WTa10 (space group C2/m)
functional: DFT-r2SCAN
energy of formation: -0.02 eV/atom

K6CoF8 (space group R-3m)
functional: r2SCAN+U
energy of formation: -2.84 eV/atom